Calculated properties

| Compound | Case | Functional | Remark | Result |
|---|---|---|---|---|
| amorphous In-Ga oxide (In:Ga = 2:1) | In atom (neighbours O at 2.09, 2.16, 2.16, 2.30 and 2.33 Å; H at 1.80 Å; nearest metal Ga at 3.06 Å; 1.8 Å from the defect) at an O vacancy holding one H (charge -1; as H on metal; the missing O was bonded to 2 In and 2 Ga; nearest metals In at 1.9 Å, Ga at 2.1 Å, In at 2.2 Å, Ga at 2.3 Å and Ga at 3.4 Å) | HSE06 ΔSCF on r2SCAN geometries | not checked against measurements; a learned potential made the glass; it may ionize in a larger cell; metals trap two of the electrons, and in HSE06 such forms are almost never as stable as charge +1; includes a lasting rearrangement of the glass; without the cell's charged background, about 0.2 eV higher per unit of positive charge | core-level In 3d binding-energy shift (relative to its element's mean in the defect-free film) -0.51 eV |
| amorphous In-Ga-Zn oxide (In:Ga:Zn = 1:3:2) | metal with a share of the trapped electrons at an O vacancy (charge 0) | r2SCAN ΔSCF | not checked against measurements; a learned potential made the glass; some sites include a lasting rearrangement of the glass | core-level In 3d binding-energy shift (relative to its element's mean in the defect-free film, mean over 15 sites where that is In) -0.35 eV; core-level In 3d binding-energy shift (relative to its element's mean in the defect-free film, lowest of 15 sites where that is In) -0.67 eV; core-level In 3d binding-energy shift (relative to its element's mean in the defect-free film, highest of 15 sites where that is In) 0.07 eV; scatter (1σ) of the core-level In 3d binding-energy shift (over 15 sites where that is In) 0.21 eV; core-level In 3d binding-energy shift (relative to its element's mean in the defect-free film, mean over the 6 sites where it's bonded to 3 O) -0.35 eV; core-level In 3d binding-energy shift (relative to its element's mean in the defect-free film, mean over the 7 sites where it's bonded to 4 O) -0.30 eV |
| non-crystalline In–Ga–Zn oxide with [In]:[Ga]:[Zn] = 2:1:2 | In atom (neighbours O at 2.12, 2.18, 2.21, 2.23, 2.24 and 2.31 Å; nearest metal Ga at 3.11 Å), defect-free, melt-quenched sample 6 | LAK ΔSCF on r2SCAN geometries | not checked against measurements; a learned potential made the glass | core-level In 3d binding-energy shift (relative to its element's mean in the defect-free film) 0.15 eV |
| amorphous In-Ga-Zn oxide (In:Ga:Zn = 2:3:1) | nearest metal to an H on metal at an O vacancy holding one H (charge -1; with two electrons trapped on metals) | LAK ΔSCF on r2SCAN geometries | not checked against measurements; a learned potential made the glass; without the cell's charged background, about 0.2 eV higher per unit of positive charge; most sites are probably less stable than at charge +1 | core-level In 3d binding-energy shift (relative to its element's mean in the defect-free film, mean over 5 sites where that is In) -0.09 eV; core-level In 3d binding-energy shift (relative to its element's mean in the defect-free film, lowest of 5 sites where that is In) -0.53 eV; core-level In 3d binding-energy shift (relative to its element's mean in the defect-free film, highest of 5 sites where that is In) 0.25 eV |
| non-crystalline In–Ga–Zn oxide with [In]:[Ga]:[Zn] = 1:4:1 | In atom (with a share of the trapped electrons; neighbours O at 2.15, 2.18, 2.22 and 2.24 Å; nearest metal Zn at 2.84 Å; 1.71 Å from the defect) at an O vacancy (charge 0; the missing O was bonded to 1 In, 1 Ga and 2 Zn; nearest metals Zn at 1.7 Å, In at 1.7 Å, Zn at 1.8 Å, Ga at 2.4 Å and Ga at 3.6 Å) | r2SCAN ΔSCF | not checked against measurements; a learned potential made the glass | core-level In 3d binding-energy shift (relative to its element's mean in the defect-free film) -0.17 eV |
| reduced-density amorphous InGaZnO4 (ρ = 4.75 g cm⁻³) | nearest metal to an H on metal at an O vacancy holding two H (charge 0) | r2SCAN ΔSCF | not checked against measurements; a learned potential made the glass; some sites include a lasting rearrangement of the glass | core-level In 3d binding-energy shift (relative to its element's mean in the defect-free film, highest of 6 sites where that is In) 0.31 eV; scatter (1σ) of the core-level In 3d binding-energy shift (over 6 sites where that is In) 0.16 eV; core-level Zn 2p binding-energy shift (relative to its element's mean in the defect-free film, mean over 6 sites where that is Zn) 0.08 eV; core-level Zn 2p binding-energy shift (relative to its element's mean in the defect-free film, lowest of 6 sites where that is Zn) -0.50 eV; core-level Zn 2p binding-energy shift (relative to its element's mean in the defect-free film, highest of 6 sites where that is Zn) 0.41 eV; scatter (1σ) of the core-level Zn 2p binding-energy shift (over 6 sites where that is Zn) 0.35 eV |
| amorphous indium-zinc oxide (1:3 In:Zn) | metal with a share of the trapped electrons at an O vacancy (charge 0) | LAK ΔSCF on r2SCAN geometries | not checked against measurements; a learned potential made the glass; most sites may ionize in a larger cell; some sites include a lasting rearrangement of the glass | core-level In 3d binding-energy shift (relative to its element's mean in the defect-free film, mean over 23 sites where that is In) -0.38 eV; core-level In 3d binding-energy shift (relative to its element's mean in the defect-free film, lowest of 23 sites where that is In) -0.88 eV; core-level In 3d binding-energy shift (relative to its element's mean in the defect-free film, highest of 23 sites where that is In) 0.09 eV; scatter (1σ) of the core-level In 3d binding-energy shift (over 23 sites where that is In) 0.25 eV; core-level In 3d binding-energy shift (relative to its element's mean in the defect-free film, mean over the 3 sites where it's bonded to 3 O) -0.52 eV; core-level In 3d binding-energy shift (relative to its element's mean in the defect-free film, mean over the 15 sites where it's bonded to 4 O) -0.36 eV |
| amorphous In2O3 | In atom (neighbours O at 2.04, 2.09, 2.12 and 2.12 Å; nearest metal In at 3.10 Å; 3.42 Å from the defect) at interstitial H (charge +1; as a hydroxyl; nearest metals In at 2.6 Å, In at 2.6 Å, In at 2.6 Å, In at 2.7 Å and In at 2.8 Å) | LAK ΔSCF on r2SCAN geometries | not checked against measurements; a learned potential made the glass; without the cell's charged background, about 0.2 eV higher per unit of positive charge | core-level In 3d binding-energy shift (relative to its element's mean in the defect-free film) 0.42 eV |
| non-crystalline In–Ga–Zn oxide with [In]:[Ga]:[Zn] = 3:1:1 | In atom (neighbours O at 2.07, 2.09, 2.10, 2.18, 2.20 and 2.55 Å; nearest metal In at 3.01 Å; 2.95 Å from the defect) at interstitial H (charge +1; as a hydroxyl; nearest metals In at 2.4 Å, Zn at 2.6 Å, In at 2.6 Å, In at 2.9 Å and Ga at 3.0 Å) | HSE06 ΔSCF on r2SCAN geometries | not checked against measurements; a learned potential made the glass; without the cell's charged background, about 0.2 eV higher per unit of positive charge | core-level In 3d binding-energy shift (relative to its element's mean in the defect-free film) -0.13 eV |
| non-crystalline In–Ga–Zn oxide with [In]:[Ga]:[Zn] = 3:2:1 | nearest metal to an H on metal at an O vacancy holding one H (charge +1) | LAK ΔSCF on r2SCAN geometries | not checked against measurements; a learned potential made the glass; without the cell's charged background, about 0.2 eV higher per unit of positive charge; some sites include a lasting rearrangement of the glass | core-level In 3d binding-energy shift (relative to its element's mean in the defect-free film, lowest of 10 sites where that is In) -0.29 eV; core-level In 3d binding-energy shift (relative to its element's mean in the defect-free film, highest of 10 sites where that is In) 0.82 eV; core-level In 3d binding-energy shift (relative to its element's mean in the defect-free film, mean over the 4 sites where it's bonded to 4 O and 1 H) 0.21 eV; core-level In 3d binding-energy shift (relative to its element's mean in the defect-free film, mean over the 6 sites where it's bonded to 5 O and 1 H) 0.00 eV |
| amorphous In-Zn oxide (In:Zn = 2:1) | In atom (with a share of the trapped electrons; neighbours O at 2.13, 2.15, 2.18 and 2.20 Å; nearest metal In at 2.81 Å; 4.08 Å from the defect) at interstitial H (charge -1; as a hydroxyl; nearest metals In at 2.4 Å, In at 2.5 Å, In at 2.6 Å, Zn at 2.6 Å and In at 2.9 Å) | HSE06 ΔSCF on r2SCAN geometries | not checked against measurements; a learned potential made the glass; the structure isn't a minimum in HSE06; it may ionize in a larger cell; metals trap two of the electrons, and in HSE06 such forms are almost never as stable as charge +1; includes a lasting rearrangement of the glass; without the cell's charged background, about 0.2 eV higher per unit of positive charge | core-level In 3d binding-energy shift (relative to its element's mean in the defect-free film) -0.72 eV |
| amorphous indium-zinc oxide (1:2 In:Zn) | In atom (with a share of the trapped electrons; neighbours O at 2.18, 2.18 and 2.24 Å; nearest metal Zn at 2.56 Å; 1.91 Å from the defect) at an O vacancy holding one H (charge -1; as H on metal; the missing O was bonded to 2 In and 2 Zn; nearest metals Zn at 1.9 Å, In at 1.9 Å, Zn at 2.4 Å, In at 2.6 Å and Zn at 3.0 Å) | HSE06 ΔSCF on r2SCAN geometries | not checked against measurements; a learned potential made the glass; it may ionize in a larger cell; metals trap two of the electrons, and in HSE06 such forms are almost never as stable as charge +1; without the cell's charged background, about 0.2 eV higher per unit of positive charge | core-level In 3d binding-energy shift (relative to its element's mean in the defect-free film) -0.49 eV |
| non-crystalline In–Ga–Zn oxide with [In]:[Ga]:[Zn] = 1:2:1 | In atom (neighbours O at 2.02, 2.14, 2.16, 2.21 and 2.25 Å; nearest metal Ga at 3.27 Å), defect-free, melt-quenched sample 6 | LAK ΔSCF on r2SCAN geometries | not checked against measurements; a learned potential made the glass | core-level In 3d binding-energy shift (relative to its element's mean in the defect-free film) 0.03 eV |
| non-crystalline In–Ga–Zn oxide with [In]:[Ga]:[Zn] = 5:1:3 | In atom (neighbours O at 2.07, 2.09, 2.14 and 2.24 Å; H at 1.80 Å; nearest metal Zn at 2.92 Å; 1.8 Å from the defect) at interstitial H (charge -1; as H on metal; nearest metals In at 1.8 Å, In at 1.9 Å, Zn at 2.8 Å, Ga at 2.9 Å and Zn at 3.2 Å) | HSE06 ΔSCF on r2SCAN geometries | not checked against measurements; a learned potential made the glass; usually not the lowest form at this charge; without the cell's charged background, about 0.2 eV higher per unit of positive charge | core-level In 3d binding-energy shift (relative to its element's mean in the defect-free film) -0.09 eV |
| amorphous indium-zinc oxide (5:1 In:Zn) | In atom (neighbours O at 2.11, 2.15, 2.15 and 2.27 Å; H at 1.83 Å; nearest metal Zn at 3.12 Å; 1.83 Å from the defect) at an O vacancy holding one H (charge +1; as H on metal; the missing O was bonded to 3 In; nearest metals In at 2.0 Å, In at 2.3 Å, In at 2.3 Å, Zn at 3.0 Å and In at 3.4 Å) | LAK ΔSCF on r2SCAN geometries | not checked against measurements; a learned potential made the glass; without the cell's charged background, about 0.2 eV higher per unit of positive charge | core-level In 3d binding-energy shift (relative to its element's mean in the defect-free film) 0.35 eV |
| amorphous In-Ga-Zn oxide (In:Ga:Zn = 10:1:1) | random atom, defect-free | HSE06 ΔSCF on r2SCAN geometries | not checked against measurements; a learned potential made the glass | core-level In 3d binding-energy shift (relative to its element's mean in the defect-free film, mean over 14 sites) 0.05 eV; core-level In 3d binding-energy shift (relative to its element's mean in the defect-free film, lowest of 14 sites) -0.28 eV; core-level In 3d binding-energy shift (relative to its element's mean in the defect-free film, highest of 14 sites) 0.32 eV; scatter (1σ) of the core-level In 3d binding-energy shift (over 14 sites) 0.18 eV; core-level In 3d binding-energy shift (relative to its element's mean in the defect-free film, mean over the 6 sites where it's bonded to 5 O) 0.12 eV; core-level In 3d binding-energy shift (relative to its element's mean in the defect-free film, mean over the 8 sites where it's bonded to 6 O) 0.01 eV |
| amorphous In-Ga-Zn oxide (In:Ga:Zn = 4:1:1) | In atom (with a share of the trapped electrons; neighbours O at 2.16, 2.18, 2.19 and 2.27 Å; nearest metal In at 2.83 Å; 2.3 Å from the defect) at an O vacancy holding one H (charge -1; as H on metal; the missing O was bonded to 3 In and 1 Zn; nearest metals In at 1.9 Å, Zn at 2.2 Å, In at 2.3 Å, In at 2.5 Å and Ga at 3.2 Å) | HSE06 ΔSCF on r2SCAN geometries | not checked against measurements; a learned potential made the glass; it may ionize in a larger cell; metals trap two of the electrons, and in HSE06 such forms are almost never as stable as charge +1; without the cell's charged background, about 0.2 eV higher per unit of positive charge | core-level In 3d binding-energy shift (relative to its element's mean in the defect-free film) -0.66 eV |